Computed values

reaction SiClI3* → SiI3* + Cl* on Si-terminated ZrSi2(021) (axes c < a < b) / optB88-vdW//rev-vdW-DF2 (remark: the same calculation in rev-vdW-DF2 missed its lab check; the path may rise further; only an estimate, as no saddle converged; the top lies below the separated reactants or products) / forward barrier Ea,fwd, referenced to the adsorbed reactant -0.07 eV / apparent activation barrier, referenced to the gas-phase reactant -1.01 eV
bixbyite diindium trioxide [Ia-3, cubic], tungsten-for-indium substitution, 1 × 10²⁰ cm⁻³ defects in the +3 charge state on C2 indium sites, excluding phonon scattering by free carriers / r²SCAN + T-matrix and Boltzmann transport (remark: this method missed its lab check on dopants that give free carriers) / κL (300 K, defect mass perturbation only) 12.8 W/mK